r²SCAN run on La3Pd3Ge, film with its surfaces parallel to the (010) planes, approximately 9 Å thick, indexed in the ordered unit cell, with Sc on the outermost La sites finished: near-Fermi-level density of states (DOS, window half-width ≈ 0.2 eV) = 0.674 states/eV per atom
optB88-vdW run on Ru6Pt (R-3m), (11-20) surface, 6.7 Å film finished: near-Fermi-level density of states (DOS, window half-width ≈ 0.2 eV) = 1.339 states/eV per atom
MS-PBEl run on TiWB2 (Pmc21) finished: near-Fermi-level density of states (DOS, window half-width ≈ 0.2 eV) = 0.183 states/eV per atom
GGA-PBEsol run on ZrTa5Nb4 (1 0 1) surface (#123), 9.7 Å thick film finished: near-Fermi-level density of states (DOS, window half-width ≈ 0.2 eV) = 1.102 states/eV per atom